{"compound": "TaOsB", "space_group": "P-62m", "method": "PBE", "formation energy per atom [eV/atom]": -0.48}
{"compound": "tetragonal La₂CoO₂S₂", "space_group": "P4₂/nmc, #137", "method": "r2SCAN", "formation energy per atom [eV/atom]": -2.56}
{"compound": "rhombohedral Li₂FeMoO₆", "space_group": "R3, #146", "method": "r2SCAN", "formation energy per atom [eV/atom]": -1.95}
{"compound": "trigonal Ta₂S₃", "space_group": "P3̄1m, #162", "method": "r2SCAN+rVV10", "formation energy per atom [eV/atom]": -1.21}
{"compound": "hexagonal NiMo₂O₇", "space_group": "P6₃/mmc, #194", "method": "r2SCAN+U", "formation energy per atom [eV/atom]": -1.77}
{"compound": "tetradymite-type Bi2Te2Se", "space_group": "R-3m", "method": "r2SCAN+D4", "formation energy per atom [eV/atom]": -0.35, "experimental value": "formation enthalpy = -112 kJ/mol, or -0.232 eV/atom"}
{"compound": "monoclinic NaSi", "space_group": "C2/c, #15", "system": "ISPIN = 1", "method": "r2SCAN", "formation energy per atom [eV/atom]": -0.07}
{"compound": "Heusler Ru₂FeSi", "method": "r2SCAN+rVV10", "formation energy per atom [eV/atom]": -0.46}
{"compound": "triclinic CuCoP₂O₇", "space_group": "P1, #1", "method": "r2SCAN+U", "formation energy per atom [eV/atom]": -2.00}
{"compound": "trigonal TlCu₃O₂", "space_group": "P3̄m1, #164", "method": "r2SCAN", "formation energy per atom [eV/atom]": -0.51}
{"compound": "CoSb2O6", "space_group": "P42/mnm", "method": "r2SCAN", "formation energy per atom [eV/atom]": -1.52}
{"compound": "CsLi3Cd2S4", "space_group": "I-4m2", "method": "HSE06", "formation energy per atom [eV/atom]": -1.16}
{"compound": "rhombohedral GdBiBr₆", "space_group": "R3, #146", "method": "r2SCAN+rVV10", "formation energy per atom [eV/atom]": -1.45}
{"compound": "monoclinic P₂H₄S₂", "space_group": "C2/c, #15", "method": "r2SCAN+D4", "formation energy per atom [eV/atom]": -0.02}
{"compound": "K2PtP2", "space_group": "Cmcm", "method": "PBE", "formation energy per atom [eV/atom]": -0.56}
{"compound": "Lu2O2Te", "space_group": "Pnma", "system": "no spin", "method": "r2SCAN", "formation energy per atom [eV/atom]": -3.17}
{"compound": "monoclinic K₃Sc₃Zr₂O₁₀", "space_group": "C2/m, #12", "method": "r2SCAN+rVV10", "formation energy per atom [eV/atom]": -3.30}
{"compound": "MgCdS2", "space_group": "I-42d", "method": "r2SCANh", "formation energy per atom [eV/atom]": -1.26}
{"compound": "trigonal Sr₂MgH₆", "space_group": "P3̄m1, #164", "method": "r2SCAN", "formation energy per atom [eV/atom]": -0.54}
{"compound": "monoclinic MgCoGa₂", "space_group": "P2₁/c, #14", "method": "r2SCAN+rVV10", "formation energy per atom [eV/atom]": -0.22}
{"compound": "cubic AcN", "space_group": "Fm3̄m, #225", "method": "PBE", "formation energy per atom [eV/atom]": -1.03}
{"compound": "orthorhombic AlHSe", "space_group": "Pnnm, #58", "method": "r2SCAN+rVV10", "formation energy per atom [eV/atom]": -0.56}
{"compound": "tetragonal NaCaRh₄As₄", "space_group": "P4/mmm, #123", "method": "r2SCAN", "formation energy per atom [eV/atom]": -0.72}
{"compound": "cryolite (Na₃AlF₆)", "method": "PBE", "formation energy per atom [eV/atom]": -3.12, "experimental value": "formation enthalpy = -792.76 kcal/mol, or -3.4377 eV/atom (cryolite, powder, 298.15 K, HCl solution calorimetry)"}
{"compound": "tetragonal spinel Mn₃O₄", "method": "r2SCAN+U", "formation energy per atom [eV/atom]": -2.06, "experimental value": "formation enthalpy = -1387.8 kJ/mol (298 K)"}
{"compound": "Li2RuSbO6", "space_group": "R-3", "method": "r2SCAN", "formation energy per atom [eV/atom]": -1.64}
{"compound": "PaVB4", "space_group": "Cmmm", "method": "r2SCAN", "formation energy per atom [eV/atom]": -0.78}
{"compound": "CuNbO3", "space_group": "C2/m", "system": "no spin", "method": "r2SCAN", "formation energy per atom [eV/atom]": -2.13}
{"compound": "monoclinic TiMn₃P₂", "space_group": "P2₁/m, #11", "method": "r2SCAN", "formation energy per atom [eV/atom]": -0.79}
{"compound": "rhombohedral CdMnS₂", "space_group": "R3m, #160", "method": "r2SCAN", "formation energy per atom [eV/atom]": -0.94}
{"compound": "tetragonal YScGe", "space_group": "P4/nmm, #129", "method": "PBE", "formation energy per atom [eV/atom]": -0.74}
{"compound": "tetragonal NaEuCu₂F₈", "space_group": "I422, #97", "method": "r2SCAN", "formation energy per atom [eV/atom]": -2.77}